Simulation summary

1. Cs2CuAuCl6 (No. 139), (100) surface plane, 14.2 Å thick: DFT-HSE06 calculated minimum vertical band gap 1.686 eV
2. Pt5NiGe4 (No. 38): DFT-r2SCAN volume per atom 15.7 Å³ per atom